Calculated properties

Crystal, System, Method, Remark, ¹⁷⁷Hf Fermi contact hyperfine interaction [MHz], Axial part (A∥ − A_iso)/2 of the ¹⁷⁷Hf hyperfine tensor [MHz]
ferroelectric orthorhombic HfO2, "Zr_Hf-O_i pair, charge -1, spin 1/2, about C1 symmetry, nucleus: Hf with 8 O at 2.02 to 2.88 Å, 2.88 Å from the atom with the most spin", PBEsol on HSE06 geometries, this charge is never the stable one; the electron may be partly the host's own; the isotropic part lacks core polarization, -4.10, -0.24